Simulation summary

Task: estimate the PBEsol on rescaled r²SCAN geometries result for S trapped at a vacancy in Cu (Fm-3m) (S next to 12 Cu) (remark: not checked against measurements).
Answer: ZPE-uncorrected E_bind(S_i–vacancy) with attraction taken as positive 3.35 eV and zero-point-corrected vacancy binding energy E_bind of interstitial S (ZPE from r2SCAN, positive when binding is favorable) 3.39 eV

Q: What does RPBE on rescaled r²SCAN geometries give for S trapped at a vacancy of Cu in CuAl2 (I4/mcm) (S next to 5 Al and 1 Cu, one Al atom moved from its own site to a site of Cu) (remark: not checked against measurements)?
A: The ZPE-uncorrected E_bind(S_i–vacancy) with attraction taken as positive is 0.45 eV and the zero-point-corrected vacancy binding energy E_bind of interstitial S (ZPE from r2SCAN, positive when binding is favorable) is 0.47 eV.

Q: What does RPBE on rescaled r²SCAN geometries give for one sulfur atom captured by a single vacancy in Ir (iridium) (Fm-3m, #225) (S adjacent to 8 Ir) (remark: not checked against measurements; the small cell strains the interstitial, raising its energy)?
A: The ZPE-uncorrected E_bind(S_i–vacancy) with attraction taken as positive is 3.87 eV and the zero-point-corrected vacancy binding energy E_bind of interstitial S (ZPE from r2SCAN, positive when binding is favorable) is 3.91 eV.

Task: estimate the RPBE on rescaled r²SCAN geometries result for S trapped at a vacancy of Sc in Al3Sc (Pm-3m) (S next to 4 Al and 1 Sc) (remark: not checked against measurements).
Answer: ZPE-uncorrected E_bind(S_i–vacancy) with attraction taken as positive 1.71 eV and zero-point-corrected vacancy binding energy E_bind of interstitial S (ZPE from r2SCAN, positive when binding is favorable) 1.71 eV

Q: What does r²SCAN give for S trapped at a vacancy in Mo (Im-3m) (S next to 13 Mo) (remark: not checked against measurements)?
A: The ZPE-uncorrected E_bind(S_i–vacancy) with attraction taken as positive is 5.64 eV and the ZPE-corrected binding energy of interstitial sulfur to the vacancy (positive for attraction) is 5.70 eV.

Q: What does r²SCAN give for sulfur trapped by the nitrogen vacancy in TiN (titanium nitride) (Fm-3m, #225) (S adjacent to 6 Ti) (remark: not checked against measurements; the small cell strains the interstitial, raising its energy)?
A: The ZPE-uncorrected E_bind(S_i–vacancy) with attraction taken as positive is 7.04 eV and the ZPE-corrected binding energy of interstitial sulfur to the vacancy (positive for attraction) is 7.04 eV.

Task: estimate the r²SCAN+rVV10 on rescaled r²SCAN geometries result for sulfur trapped by the nickel vacancy in NiSi (nickel monosilicide) (Pnma, #62) (S with 4 Si and 1 Ni neighbors) (remark: not checked against measurements).
Answer: ZPE-uncorrected E_bind(S_i–vacancy) with attraction taken as positive 2.11 eV and zero-point-corrected vacancy binding energy E_bind of interstitial S (ZPE from r2SCAN, positive when binding is favorable) 2.11 eV